{"formula": "IrAl", "sg": "#221", "case": "one Ar atom captured by the Ir monovacancy, Ar surrounded by 8 Al and 6 Ir, including the cost of creating the vacancy, relative to gas-phase Ar and pure elemental Ir", "xc": "RPBE on rescaled r2SCAN geometries", "remark": "not checked against measurements; the real crystal is probably full of vacancies, unlike this ideal one", "heat of solution without zero-point correction [eV]": 8.34, "solution energy with zero-point vibrational energy (ZPVE) evaluated at the r2SCAN level [eV]": 8.38}
{"formula": "an extra Mo atom in amorphous TiSi2O6", "case": "charge +2, Fermi level at mid-gap, mean over cells' lowest sites", "xc": "r2SCAN", "remark": "not checked against measurements; a learned potential made the glass", "incorporation energy with respect to bulk Mo [eV]": 0.85, "solution energy referenced to the isolated Mo atom [eV]": -4.77}
{"formula": "Ta atom dissolved interstitially in amorphous Al2O3", "case": "q = +1, EF = Eg/2 above the VBM, average of the lowest-energy sites of all cells", "xc": "DD-PBE0 on r2SCAN geometries", "remark": "not checked against measurements; a learned potential made the glass", "solution energy referenced to the isolated Ta atom [eV]": -5.00}
{"formula": "PtAl2", "sg": "Fm-3m", "case": "Ge on Al's site, rich limits set by the pure elements or spontaneous vacancies, ignoring other compounds", "xc": "PBEsol on r2SCAN geometries", "remark": "not checked against measurements", "solution energy of Ge under Pt-rich conditions, relative to bulk Ge [eV]": -0.71, "solution energy of Ge under Al-rich conditions, relative to bulk Ge [eV]": 0.59}